Compound  Space group  System  Method  Remark  Result
InSe  -  sheet, two layers, turned 180°, Se over Se  DFT-r2SCAN  -  VBM depth below vacuum 6.02 eV
WTe2  -  sheet, two layers, turned 180°, Te over W  rev-vdW-DF2  -  unit-cell parameter a 3.535 Å; average nearest-neighbor distance ⟨d_NN⟩ 2.735 Å; out-of-plane distance between the outermost atoms 10.70 Å; spacing d between monolayer centers in the bilayer 7.053 Å
MoVSe₄  P-6m2  -  rev-vdW-DF2  -  mean atomic volume 20.3 Å³/atom
BiSbSe₃  -  freestanding sheet, bilayer, one layer rotated by 180°, Se over deeper-lying Se  vdW-DF-C09  -  interlayer binding energy of the bilayer 0.402 J/m^2
InGaTe₂  -  freestanding sheet, 2L, parallel orientation, Te eclipsing Te  PBE+D3(BJ)  doubtful  EA 4.12 eV
InScGaAlO6  R3  1 + 1 superlattice  DFT-PBEsol  -  hole effective mass (harmonic mean over directions) 1.626 m_0
KTlTeCl₆  R-3m  (2+2) SL  DFT (LDA)  -  theoretical bandgap 2.12 eV
moly disulfide (MoS₂)  -  freestanding sheet, 180°-twisted bilayer, S-on-Mo stacking  PBE+D3(BJ)  -  unit-cell parameter a 3.150 Å; average nearest-neighbor distance ⟨d_NN⟩ 2.401 Å; out-of-plane distance between the outermost atoms 9.196 Å; spacing d between monolayer centers in the bilayer 6.060 Å
Ru₂SiP  Pmc2₁  -  DFT-PBE  -  average DOS within approximately ±0.4 eV of the Fermi level 0.410 states/eV per atom
tantalum disulphide (TaS₂)  -  freestanding sheet, bilayer, 0° twist, S atop Ta  DFT (LDA)  -  average DOS within approximately ±0.2 eV of the Fermi level 0.496 states/eV per atom; interlayer binding energy of the bilayer 0.244 J/m^2
Mg₃Zn₃S₂Se₄  P-4m2  (1+1) SL  WC  doubtful: it includes the strain energy of another functional's geometry  ΔH_f -0.99 eV/atom
HfZr₃C₂N₂  Pmm2  (2+2) SL  BLYP  doubtful: it includes the strain energy of another functional's geometry  ΔH_f -1.52 eV/atom
CdBr2  -  sheet  rev-vdW-DF2  -  unit-cell parameter a 4.001 Å; average nearest-neighbor distance ⟨d_NN⟩ 2.801 Å; out-of-plane distance between the outermost atoms 3.167 Å
SnHfO₄  Cmmm  -  SevenNet-l3i5 (machine-learned potential)  -  mean atomic volume 12.7 Å³/atom
InSbSe2Te  -  sheet, two layers, parallel, Te over In  RPBE+D3  doubtful  VBM depth below vacuum 5.55 eV
NaAgAuAs  Amm2  (1+1) SL  DFT-PBE  -  ΔH_f -0.20 eV/atom